Simulation summary

Crystal, Space group, System, Method, Remark, Result, measured
Ca2BaAs2, #164, in the unit cell of BaCa2P2, DFT-PBEsol, doubtful, average high-frequency dielectric constant 7.741; directionally averaged long-wavelength refractive index 2.782, -
silicon(IV) oxide, #1, -, DFT-PBEsol, -, average high-frequency dielectric constant 2.060; directionally averaged long-wavelength refractive index 1.435, "SiO2 (amorphous): electronic permittivity 2.25; SiO2 (quartz, P3121): refractive index 1.544 (optical frequencies)"
BaAl2S2Se2, Cccm, -, DFT-PBEsol, -, average high-frequency dielectric constant 5.025; directionally averaged long-wavelength refractive index 2.242, -
AlInCdSe3Te, #1, -, r2SCAN+D3(BJ)-ATM, -, average high-frequency dielectric constant 6.539; directionally averaged long-wavelength refractive index 2.557, -
Al3GaN4, #31, -, DFT-PBEsol, -, average high-frequency dielectric constant 4.861; directionally averaged long-wavelength refractive index 2.205, -
ditantalum pentoxide, #65, +0.8% (010) biaxial strain, DFT-PBEsol, -, average high-frequency dielectric constant 5.472; directionally averaged long-wavelength refractive index 2.339, "unstrained Ta2O5 (phase not stated): electronic permittivity 4.84 (from refractive index squared), refractive index 2.28 (at 400 nm)"
Au2AgTeSe3Cl, #8, -, AK13, doubtful, average high-frequency dielectric constant 8.230; directionally averaged long-wavelength refractive index 2.869, -
RbP3, I4/mcm, -, DFT-PBEsol, doubtful, average high-frequency dielectric constant 5.879; directionally averaged long-wavelength refractive index 2.425, -
2H-BaNiO3, P63/mmc, -, DFT-r2SCAN, -, average high-frequency dielectric constant 5.557; directionally averaged long-wavelength refractive index 2.357, -
CaSrNBr, #166, -, r2SCAN+D3(BJ), -, average high-frequency dielectric constant 4.574; directionally averaged long-wavelength refractive index 2.139; optical birefringence (extraordinary minus ordinary) -0.045, -
ZnMgNa2B2N4, #21, -, DFT-PBEsol, -, average high-frequency dielectric constant 3.464; directionally averaged long-wavelength refractive index 1.861, -
HgSrKSb, #216, -, HLE16, -, average high-frequency dielectric constant 11.31; directionally averaged long-wavelength refractive index 3.364; optical birefringence (extraordinary minus ordinary) 0.000, -
RbK3Ge2As4, #8, uniaxial strain ∥ [100]: +2%, DFT-r2SCAN, doubtful, average high-frequency dielectric constant 6.013; directionally averaged long-wavelength refractive index 2.452, -
CdZnMg2Te4, #6, -, DFT (LDA), doubtful, average high-frequency dielectric constant 7.129; directionally averaged long-wavelength refractive index 2.670, -
GaClBrI, P21/m, -, HLE16, -, average high-frequency dielectric constant 2.378; directionally averaged long-wavelength refractive index 1.542, -
SnCaSr2Te3Se, #6, -, DFT-PBEsol, -, average high-frequency dielectric constant 8.417; directionally averaged long-wavelength refractive index 2.901, -
ZnHgBe2S4, #160, -, DFT-PBEsol, doubtful, average high-frequency dielectric constant 6.616; directionally averaged long-wavelength refractive index 2.572, -
rubidium tantalate, #221, in the unit cell of KTaO3, DFT-r2SCAN, -, average high-frequency dielectric constant 5.104; directionally averaged long-wavelength refractive index 2.259; optical birefringence (extraordinary minus ordinary) 0.000, -
Cd2Mg4Te5Se, #1, -, DFT-r2SCAN, -, average high-frequency dielectric constant 5.536; directionally averaged long-wavelength refractive index 2.353, -
CdZn3S2Se2, Cmm2, -, AK13, -, average high-frequency dielectric constant 5.178; directionally averaged long-wavelength refractive index 2.276, -
Ag2SrS2, #164, -, DFT-PBEsol, doubtful, average high-frequency dielectric constant 7.888; directionally averaged long-wavelength refractive index 2.809, -
strontium metavanadate, #12, -, PBEsol+U, -, average high-frequency dielectric constant 4.843; directionally averaged long-wavelength refractive index 2.201, -
TaTlSrBaO6, #216, -, DFT-r2SCAN, -, average high-frequency dielectric constant 4.649; directionally averaged long-wavelength refractive index 2.156; optical birefringence (extraordinary minus ordinary) 0.000, -
hafnium germanate, #141, -, DFT-PBEsol, -, average high-frequency dielectric constant 4.350; directionally averaged long-wavelength refractive index 2.086; optical birefringence (extraordinary minus ordinary) 0.125, -
K3BP2, #15, -, DFT-PBEsol, -, average high-frequency dielectric constant 4.479; directionally averaged long-wavelength refractive index 2.116, -
Ca2SrAs2, #164, -, EV93, -, average high-frequency dielectric constant 6.798; directionally averaged long-wavelength refractive index 2.607, -
In6Cd3SrO12Te, #160, -, DFT-PBEsol, doubtful, average high-frequency dielectric constant 4.641; directionally averaged long-wavelength refractive index 2.154, -
LiSb3O4F2, #38, -, r2SCAN+D4, -, average high-frequency dielectric constant 3.863; directionally averaged long-wavelength refractive index 1.966, -
SrCaTi2O6, Imm2, -, DFT-r2SCAN, -, average high-frequency dielectric constant 5.554; directionally averaged long-wavelength refractive index 2.357, -
AgHI2, I4/mcm, on the lattice of KHI2, DFT-PBEsol, doubtful, average high-frequency dielectric constant 6.038; directionally averaged long-wavelength refractive index 2.457, -
Cd2Si2AsP3, #5, -, DFT-PBEsol, doubtful, average high-frequency dielectric constant 11.64; directionally averaged long-wavelength refractive index 3.412, -
Ga2BaS2Te2, #66, -, DFT-PBEsol, -, average high-frequency dielectric constant 7.049; directionally averaged long-wavelength refractive index 2.655, -